Computed values

At the PBEsol on HSE06 geometries level, a N_B-N_B pair in h-boron nitride (at the measured lattice, charge -1, spin 1/2, about C1 symmetry, nucleus: B with 3 N at 1.43 to 1.45 Å, 2.43 Å from the atom with the most spin) (remark: a lower, rearranged state exists) shows an isotropic ¹¹B hyperfine coupling a of 15.4 MHz, an axial ¹¹B hyperfine coupling b (A∥ = a + 2b) of 1.84 MHz, a quadrupole coupling eQVzz/h of ¹¹B of 3.28 MHz and a net spin on the atom (in its Voronoi cell) of 0.012 electrons.